crystal & space group & case & method & remark & result \\
\hline
W3RuCN3 & P3m1 & - & r2SCAN+rVV10 & - & heat of formation -0.06 eV atom⁻¹ \\
face-centered cubic W & - & - & LDA & - & DOS near EF (about ±0.2 eV) 1.250 states/eV per atom; Fermi velocity averaged over the Fermi surface 5.079 10⁵ m/s \\
α-Si3N4 & P31c & sheared by +4.5% between the [1-100] and [0001] axes & GFN1-xTB (tight binding) & doubtful & reciprocal of the direction-averaged inverse hole effective mass 2.401 m_0 \\
K2NiF4-type Sr2TiO4 & - & - & vdW-DF-cx & - & calculated minimum direct energy gap 2.169 eV \\